When gaseous MoO2Cl(NEt2) (name: chloro(diethylamido)dioxomolybdenum) is calculated with r²SCAN-D4//ωB97X-D3(BJ) (remark: not checked against measurements; the ion is at best metastable), the adiabatic ionization energy is 8.60 eV.